Computed values

Compound & Space group & Case & Theory & DOS near EF (about ±0.2 eV) [states/eV per atom] & Strain energy [meV/atom] & Uniaxial stress (tension positive) [GPa] \\
\hline
TiPdSi2 & No. 26 & uniaxial [001] strain of -1.2% & r2SCAN & 0.380 & 0.538 & -1.074 \\